Calculated properties

scalar-relativistic r2SCAN run on single gas-phase pair of neutral Tc and Ta atoms, most stable electronic state found within the spin-unrestricted approach (remark: spin-contaminated, so the true ground state's may differ) finished: net number of unpaired electrons at 0.8 Å = 0.00, net number of unpaired electrons at 0.9 Å = 0.00, net number of unpaired electrons at 1 Å = 0.00, net number of unpaired electrons at 1.1 Å = 0.00, net number of unpaired electrons at 1.2 Å = 0.00, net number of unpaired electrons at 1.3 Å = 0.00